Calculated properties

formula  symmetry  system  functional  remark  result
Hf3VZn8  Cm  -  HSE06 hybrid DFT  -  electronic density of states near the Fermi level (within about 0.4 eV) 0.332 states/eV per atom; spin polarisation of the electronic states near the Fermi level -7.01 %; maximum local spin moment 2.868 μB
Ba3Fe2O8  R-3m  -  HSE06 hybrid DFT  -  maximum local spin moment 2.680 μB
Zr₅Sb₃  P6₃/mcm, #193  neutral zirconium interstitial, 32-atom cell, Zr-rich  TPSS  doubtful: it includes the strain energy of another functional's geometry  defect formation enthalpy ΔHf 1.15 eV
BaSrTiMnSe₆  P3m1, #156  -  LAK  -  total magnetic moment per atom 0.30 μB/atom
Ca₂Pt₃CuGa₄  P-4m2, #115  silver-on-copper substitution, 1 in 4  r²SCAN+D3(BJ)-ATM  -  substitution energy E_sub 0.06 eV
Mg₂PbF₆ (10-11) surface  P-31m, #162  10.3 Å film  DFT-LDA  -  E_vac − E_CBM 2.91 eV
AgIn₂AsSe₂ (100) surface  I-4m2, #119  6.4 Å film  HISS+SOC  doubtful: the run may have ended in a false, metastable or unconverged electronic or spin state  E_vac − E_CBM 4.71 eV
SnGe3Se8  C2  neutral Ge vacancy (site 1 of 2), 36-atom cell, from the pure elements  r2SCAN meta-GGA  -  defect formation enthalpy ΔHf 2.87 eV